Computed values

compound & space group & case & functional & remark & result \\
\hline
Pb5CdSe3Te3 & P3m1 & S substituting for Te (site 3 of 3), 1 in 12 & r2SCAN meta-GGA & - & substitution energy -0.22 eV \\
CoCu4Al5 & C2/m & - & r2SCAN meta-GGA & - & a 11.91 angstrom; b 3.997 angstrom; lattice parameter c 6.691 angstrom; D_calc 5.566 g/cm3; mean NN distance 2.429 angstrom; lattice angle β of the conventional cell 122.9 degrees \\
Au4Si (001) & C222_1 & 3.9 Å thick layer & r2SCAN meta-GGA & - & mean NN distance 2.556 angstrom; height difference between the highest and lowest nuclei in the film 2.781 angstrom; minimum interatomic distance 2.436 angstrom \\
TaWSe3Te & P-6m2 & neutral Se vacancy (site 3 of 3), 36-atom cell & rev-vdW-DF2 & - & DOS within ~0.4 eV of E_F 0.514 states/eV per atom \\
RbCa2Cl5 (100) & Immm & 4.2 Å thick layer & DFT (PBEsol) & - & CBM depth below vacuum 1.86 eV \\
LaCrAs2 & R-3m & - & HSEsol & - & DOS within ~0.2 eV of E_F 0.070 states/eV per atom; spin polarisation near the Fermi level -28.39 %; maximum spin magnetic moment on a single atom 3.384 μB \\
Hf4TiW & Amm2 & - & PET-MAD-S 1.6 (machine-learned potential) & - & modulus of rigidity (Hill average) 47.29 GPa; isotropic Young's modulus in the Voigt–Reuss–Hill (VRH) scheme 123.2 GPa; highest zone-center phonon frequency of the computed cell 182.6 cm-1; formation energy referenced to the Cmmm phases of Ti5W and Hf5W 28.09 meV/atom; Poisson's ratio ν_H in the Hill approximation 0.303; aggregate compressional wave velocity V_P 3.608 km/s \\
Li2FeBr4 & Cmmm & Bi_Fe center, substituted fraction x = 1/4 & HSE06 hybrid DFT & doubtful & computed largest E_g near the Fermi energy 1.550 eV \\
Li3NbO4 (100) & I4/mmm & 8.2 Å thick layer & r2SCAN meta-GGA & - & ionization potential (IP) 6.35 eV \\
Sr3RhIn3Sn2 & P31m & neutral Sn vacancy, 27-atom cell & r2SCAN+SOC & doubtful: the average over energy may be far from the value at the Fermi level itself, and can even change the other way & DOS within ~0.4 eV of E_F 0.514 states/eV per atom \\
Zn2GeSiN4 & I-42m & P_N center, substituted fraction x = 1/16 & HSE06 hybrid DFT & - & computed largest E_g near the Fermi energy 1.768 eV; computed gap between the highest occupied and lowest unoccupied levels 1.768 eV \\
KGeH3 & Pmn2_1 & neutral V_H center (site 2 of 2), pure-element reservoirs, 40-atom supercell & HSE06 hybrid DFT & doubtful: it includes the strain energy of another functional's geometry & E_form 0.89 eV \\